the reaction Ni(Cp)* → Ni* + (Cp)* on Al/Ni-terminated NiAl(110) precovered with 12.8 Al per nm² (supercell area of 0.94 nm²) was studied in rev-vdW-DF2 (remark: the barrier may be too high, as the path starts above the reactants' lowest state; the saddle is mainly another motion than the bond's breaking), where its Ni-C distance in the transition state (breaking bond) equals 2.14 Å, its magnitude of the transition state's imaginary frequency (rigid slab) equals 80 cm-1, its net Bader charge on the adsorbate in the transition state equals -1.37 e and its zero-point correction to the forward barrier equals -0.06 eV.